DFT results

r2SCAN run on K2CoP2O7 (P-421m) finished: highest spin magnetic moment among all atomic sites = 2.690 μ_B
PBE run on CoZn5O6 (cobalt zinc oxide) (P3m1) finished: highest spin magnetic moment among all atomic sites = 2.600 μ_B